DFT results

cubic Ru4NbSc (F-43m, No. 216)
functional: vdW-DF-cx
N(E) within ~0.2 eV of EF: 1.105 states/eV per atom

orthorhombic ordered Ba0.5Sr0.5ZrO3 (Imm2, No. 44)
functional: MACE-MPA-0 (machine-learned potential)
lowest optical phonon frequency at Γ (imaginary shown as negative): -35.22 cm^-1

orthorhombic TiSiO4 (Cmmm, No. 65)
functional: PET-OMAD-S+D3(BJ) (machine-learned potential)
lowest optical phonon frequency at Γ (imaginary shown as negative): 127.8 cm^-1
average lattice thermal conductivity at room temperature: 30.31 W/m·K
orientation-averaged phonon thermal conductivity at room temperature for isotopically pure material: 30.63 W/m·K

Mo5Ru3 (P4/mmm), on the lattice of Ta5Ru3
functional: HSE06
N(E) within ~0.2 eV of EF: 0.856 states/eV per atom

cubic Laves phase Cr2Ta, -1% uniaxial strain along [111]
functional: r²SCAN
calculated band gap Eg: 0.00 eV

MoO3-II (P21/m), -1.5% uniaxial strain along [001]
functional: r²SCAN+rVV10
energy relative to the unstrained structure: 0.353 meV/atom
longitudinal stress in uniaxial tension (+) or compression (−): -0.665 GPa

orthorhombic Cu4BaAs2 (Cmmm, No. 65), at 20 GPa
functional: r²SCAN
remark: doubtful: two programs disagree under PBEsol
lattice parameter along the a axis: 3.915 Å
c-axis lattice parameter: 3.930 Å
longest Cu bond length in the first coordination shell: 2.774 Å

triclinic Al2CuLiSeTe3 (P1, No. 1)
functional: TASK
electron effective mass m*: 0.29 m0